the monoclinic Sr2Ag2Ga (100) surface in C2/c, no. 15 (thickness t = 15.0 Å) was studied in DFT (r2SCAN), where its electron work function equals 2.34 eV. Within DFT (LDA), the cubic UNi2In (110) surface in Fm-3m, no. 225 (thickness t = 4.5 Å) is found to have an electron work function of 3.42 eV. the hexagonal Pd5Zn (10-10) surface in P-62m, no. 189 (thickness t = 16.3 Å) was studied in DFT (LDA), where its electron work function equals 4.94 eV. Within TM, the hexagonal CrIr2 (10-10) surface in P-62m, no. 189 (thickness t = 12.4 Å) is found to have an electron work function of 5.01 eV. Within DFT (r2SCAN), the tetragonal W2Cr (001) surface in I4/mmm, no. 139 (thickness t = 13.7 Å) is found to have an electron work function of 4.23 eV. Within SOGGA, the (10-11) surface of Ir2Cu3 in R-3m (4.6 Å film) is found to have an electron work function of 4.95 eV. A (110)-oriented film of MgYAuAg (around 7 angstroms thick, outermost silver swapped out for copper) was studied in HSEsol, where its electron work function equals 3.19 eV. the orthorhombic Co3Si (001) surface in Cmcm, no. 63 (thickness t = 7.3 Å) was studied in DFT (PBEsol), where its electron work function equals 4.98 eV. Within hybrid DFT (HSE06), the orthorhombic BaAsF (001) surface in Cmcm, no. 63 (thickness t = 8.7 Å) (remark: doubtful: this k-mesh is coarse for a metal) is found to have an electron work function of 3.04 eV. Within DFT (PBEsol), the trigonal Fe2Ga3 (0001) surface in P-3m1, no. 164 (thickness t = 14.6 Å) is found to have an electron work function of 4.54 eV. Within hybrid DFT (HSE06), the rhombohedral ZnInF6 (11-20) surface in R-3, no. 148 (thickness t = 5.3 Å) is found to have an electron work function of 11.03 eV. the tetragonal AgSn (100) surface in I4/m, no. 87 (thickness t = 15.9 Å) was studied in DFT (PBEsol), where its electron work function equals 4.26 eV. the tetragonal Hf2Zr2NbN5 (110) surface in I4mm, no. 107 (thickness t = 9.0 Å) was studied in DFT (r2SCAN), where its electron work function equals 2.17 eV. the tetragonal Rh5Al (101) surface in P4/mmm, no. 123 (thickness t = 10.6 Å) was studied in DFT (r2SCAN), where its electron work function equals 4.53 eV. Within DFT (r2SCAN), the tetragonal MgTaN2 (101) surface in I4_1/amd, no. 141 (thickness t = 7.7 Å) (remark: doubtful) is found to have an electron work function of 2.46 eV. Within DFT (r2SCAN), the monoclinic FeCo4Ni8 (100) surface in C2/m, no. 12 (thickness t = 11.6 Å) is found to have an electron work function of 4.46 eV.